the third intermediate in the aqueous cleavage of the Si-N bond of Si(NH2)(OH)2-N(SiH3)2 (a cluster model of silicon nitride) by OH⁻ with N(CH3)4⁺, 3 further explicit waters, etchant at 1 mol/L, its parts already together, associative path; at this point: adduct by ωB97M-V/SMD//B3LYP-D4 -> Si(central)–N(leaving) Wiberg index 0.57, IAO charge on the central Si atom 1.77 e, partial charge on the leaving nitrogen from intrinsic atomic orbital analysis -1.33 e
amorphous Ga-Zn mixed oxide with a molar Ga-to-Zn ratio of 1:5, O atom (of a hydroxyl; neighbours Zn at 1.99 Å (which has 4 O), Zn at 2.00 Å (5 O), Zn at 2.07 Å (5 O); H at 1.008 Å; 1.01 Å from the defect) at interstitial H (charge +1; as a hydroxyl; nearest metals Zn at 2.4 Å, Zn at 2.5 Å, Zn at 2.5 Å, Zn at 2.6 Å and Zn at 2.8 Å), 1 eV broadening, energy scale calibrated to ZnO's measured peak by LAK with a full core hole on r2SCAN geometries (remark: such values missed their lab check; a learned potential made the glass; includes a lasting rearrangement of the glass) -> rising-edge energy at 0.25 Mb in the O K-edge absorption spectrum 533.82 eV, normalized first moment of the O K-edge XAS spectrum over 528–548 eV 540.04 eV, energy of the 1st of 2 peaks in the oxygen K-edge X-ray absorption spectrum 535.7 eV, O K-edge XAS peak position (peak 2 of 2) 539.1 eV
clean TiO2(110) surface of rutile, reaction SiH3(NiPr2) → SiH3* + NiPr2* (dissociative adsorption), 1.15 nm² cell by r2SCAN+rVV10 (remark: sensitive to the slab's thickness) -> Si–O distance for the bond formed in the reaction, in the product 1.64 Å, N–Ti distance for the bond formed in the reaction, in the product 1.91 Å
amorphous Ga-Zn oxide (Ga:Zn = 1:1), O atom (bonded to 1 Ga and 2 Zn; 2.54 Å from the defect) at an O vacancy with one H 2.2 Å away (charge -1; as H on metal; the missing O was bonded to 2 Ga and 2 Zn; the metals nearest to the vacant site are Ga at 1.4 Å, Ga at 1.6 Å, Zn at 2.1 Å, Zn at 2.6 Å and Zn at 2.7 Å) by HSE06 on r2SCAN geometries (remark: such values missed their lab check; a learned potential made the glass; metals trap two of the electrons) -> ¹⁷O C_Q 5.37 MHz
(10-10) facet of LaCl3, top La atom (originally bonded to 8 Cl) carrying 1 PEt3, 1.96 nm² cell by r2SCAN+rVV10 -> q_Bader(La) 2.10 e, summed ligand Bader charge 0.13 e, outward displacement Δz of the lanthanum atom 0.22 Å, d_min(La–surface) 2.92 Å, number of remaining La–surface bonds 8
Mo (Im-3m), cleavage through a sheet of Cd on Mo sites in the (100) plane, 2.52 Cd per nm² or 1 per 4 primitive cells of the plane, neutral cell, cut between atomic planes 1.58 Å apart by DFT-r2SCAN (remark: not checked against measurements; r2SCAN probably overstates the clean faces' magnetism) -> change in the work of rigid separation from the pure host value, per cadmium atom -2.99 eV, σ_max of the rigid traction–separation curve 36.8 GPa, relative change in maximum cleavage stress compared with the pristine crystal -14.1 %
the reaction SiCl2N(CH3)2* → N(CH3)2* + SiCl2* on Si/Ti-terminated Ti5Si3(0001) by harmonic transition-state theory on rev-vdW-DF2 (remark: this method missed its lab check on barriers; the program warned about an electronic state) -> log₁₀ of the forward rate constant kf (s⁻¹) at 200 °C -0.2, log₁₀ of the forward rate constant kf (s⁻¹) at 300 °C 2.3, log₁₀ of the forward rate constant kf (s⁻¹) at 400 °C 4.1, common logarithm of the rate constant of the back reaction in s⁻¹ per site, at 300 °C and unit coverages -0.3
water-solvated [Ti(C6H6O7)(OH)(H2O)2] complex, distorted octahedral, doublet, ligand bound by 1 alcohol OH and 2 carboxyl O, protonated at carboxyl O and coordinated alcohol O; ligand, in any protonation state: citrate by B3LYP-D4/C-PCM with no outer waters -> O–H bond length of the H with the most positive partial charge 0.971 Å, ZPE 503.0 kJ/mol, co-ordination number of the titanium centre 6
missing Si atom close to the Al2O3/Si(001) heterointerface, 8.6 Å into the Si from interface 2, the lower (001) face of Si against Al2O3, at a site bonded to 4 Si by TASK (remark: one site in one model; a broken-symmetry spin state; the same calculation in HSE06 missed its lab check) -> 0/-1 CTL with respect to the VBM of Si 0.52 eV
orthorhombic dinickel silicide (Ni2Si) (Pnma, #62), randomly distributed Ni_Si substitutional defects, 12.0 per 100 lattice sites, or 36% of the Si sites, begun with parallel moments by r2SCAN on PBEsol geometries (remark: a cell changed shape, which a film might not allow; this functional tends to overestimate metals' moments) -> DOS at EF 0.81 states/(eV atom)
SiO2 on Si0.75Ge0.25(110) strained to Si, O atom (bonded to 2 Si at 1.62 to 1.64 Å with an angle of 127°; 2.3 Å from the defect's centre; 2.3 Å into the amorphous SiO2 from the interface) at an O vacancy (charge 0; 0.6 Å into the amorphous SiO2 from the interface) in a stack by HSE06 ΔSCF (remark: atoms' shifts narrowly missed their lab check; one small model of the interface) -> EB − ⟨EB⟩ for O 1s (average taken inside the amorphous SiO2 without the defect) -0.52 eV
cubic ordered Ga0.875Al0.125As (F-43m, #216), Rh atom occupying an Al lattice site, an ordered alloy by r2SCAN with HSE06 band edges (remark: spin-orbit coupling matters here, and is left out; less sure for a partly filled d or f shell; a lower state may be missing) -> ε(+1/0) − Ev 0.59 eV, donor ionization energy (+1/0) 0.90 eV, acceptor ionization energy (0/-1) 0.88 eV, Ec − ε(0/-1) 0.61 eV
Sb substituting for Si at the coincidence interface of tetragonal MoSi2(110) with N-terminated wurtzite AlN(000-1), substituting on the most open Si site, one solute atom per 0.71 nm², matched at 4:9 surface cells, rotated by 0.1°, AlN strained by -2.8% and -3.1% by DFT-r2SCAN (remark: not checked against measurements; an idealized interface, with no sites tried inside the AlN) -> solute binding energy relative to a substitutional site in bulk MoSi2, negative if bound -1.08 eV
the gas-phase addition RuO4 + HF → RuO3(OH)F by ωB97M-V//ωB97X-D3(BJ) (remark: not checked against measurements) -> enthalpy of the singlet transition state relative to the separated reactants at 298 K 102.0 kJ/mol
OH adsorbed on Rh(111) already carrying 3.0 PF3 adsorbates per square nanometre, 1.01 nm² cell by rev-vdW-DF2 (remark: this method missed its lab check on clean surfaces) -> formation energy relative to H2O(g) and H2(g) -0.02 eV, change in adsorbate binding energy from the clean surface (positive = weakened, negative = strengthened) 0.00 eV
a-In–Ga–Zn–O with cation ratio In:Ga:Zn = 3:2:1, O atom (bonded to 2 In, 1 Ga and 1 Zn; 3.97 Å from the defect) at an O vacancy holding one H (charge +1; as H on metal; the missing O was bonded to 2 In and 1 Ga; nearest metals In at 1.9 Å, In at 2.1 Å, Ga at 2.7 Å, Ga at 3.1 Å and Ga at 3.4 Å) by DFT-r2SCAN (remark: such values missed their lab check; a learned potential made the glass) -> ¹⁷O C_Q -2.76 MHz, quadrupolar asymmetry 0.55
amorphous Ga-Zn mixed oxide with a molar Ga-to-Zn ratio of 5:1, Ga atom (neighbours O at 1.84, 1.85 and 1.86 Å; H at 1.58 Å; nearest metal Ga at 3.00 Å; 1.58 Å from the defect) at interstitial H (charge -1; as H on metal; nearest metals Ga at 1.6 Å, Zn at 1.9 Å, Ga at 3.0 Å, Ga at 3.2 Å and Ga at 3.2 Å) by LAK ΔSCF on r2SCAN geometries (remark: not checked against measurements; a learned potential made the glass; usually not the lowest form at this charge; without the cell's charged background, about 0.2 eV higher per unit of positive charge) -> Ga 2p XPS binding energy shift vs. the mean over Ga atoms in the defect-free film 0.29 eV
(0001)-oriented β-Si3N4 with 6.0 NH2 and 6.0 NH surface species per nm², band of the antisymmetric N-H stretch of weakly hydrogen-bonded NH2 bonded to Hf and Si (the higher in wavenumber of 2 such; one mode per cell) at the reacting site after the step N-H* + N-HfCl3* → (N)2HfCl2* + HCl (earlier: HfCl4 binds at N-H and loses Cl as HCl), 1.5 nm² cell by r2SCAN+rVV10 (remark: such values missed their lab check in r2SCAN+rVV10; the product may have lower forms) -> harmonic frequency 3544 cm^-1, harmonic frequency with H replaced by D 2605 cm^-1
Zr(NEtMe)4 adsorbed on bare C54-TiSi2(001), coverage 0.64 per nm², intact by optB88-vdW (remark: not checked against measurements; the thin slab distorts; the surface is metastable, as it has a lower form) -> adsorption energy (negative if bound) -3.41 eV
amorphous In-Zn mixed oxide with a molar In-to-Zn ratio of 1:2, Zn atom (bonded to 4 O; 3.47 Å from the defect) at an O vacancy with two H 4.3 Å away (charge 0; as two H on metals; the missing O was bonded to 4 In; the metals nearest to the vacant site are In at 2.2 Å, In at 2.7 Å, In at 2.7 Å, In at 2.9 Å and Zn at 3.0 Å) by DFT-r2SCAN (remark: such values missed their lab check; a learned potential made the glass; includes a lasting rearrangement of the glass) -> QCC C_Q for Zn-67 24.4 MHz, quadrupolar asymmetry 0.72
H-terminated diamond(111), with one H on each top C atom, ordered monolayer of the alkyne C6H10 (C-H* + R-C≡CH → C-CH=CHR*, R = butyl), 5.21 molecules per nm², 2 per cell by rev-vdW-DF2 (remark: this kind of calculation missed its lab check) -> z_max(molecules) − z_max(uncoated surface), excluding H atoms 7.4 Å
F on O's site in amorphous Ga-Zn oxide (Ga:Zn = 2:1), at an O site originally bonded to Ga at 1.89 Å, Ga at 1.93 Å, Ga at 1.96 Å by DD-PBE0 (remark: a learned potential made the glass; not checked against measurements; one site in one model; includes a lasting rearrangement of the glass) -> Fermi level, counted upwards from the conduction band minimum, at which the ion takes two electrons and parts into a neutral O vacancy and a distant ion (charge +1) -0.01 eV
the reaction HCN* → CN* + H* on Al/Ir-terminated IrAl(110) precovered with 15.6 Al per nm², 1.02 nm² cell by harmonic transition-state theory on r2SCAN+rVV10//rev-vdW-DF2 (remark: the same calculation in rev-vdW-DF2 missed its lab check on clean surfaces' barriers) -> log₁₀ of the forward rate constant kf (s⁻¹) at 200 °C -4.8, log₁₀ of the forward rate constant kf (s⁻¹) at 300 °C -1.7, log₁₀ of the forward rate constant kf (s⁻¹) at 400 °C 0.5, log₁₀ of the surface reaction probability per collision from the gas phase at 300 °C -1.8
bare zinc-blende ZnS(110), recoil ejection of S from the surface, kick along the outward normal to the S atom, which has 4 S-Zn bonds to the surface and lies 2.05 Å below the highest atom, 1.22 nm² cell at 0 K by HSE06 on r2SCAN geometries (remark: not checked against measurements) -> single-point removal energy of neutral S with no geometry optimization 7.04 eV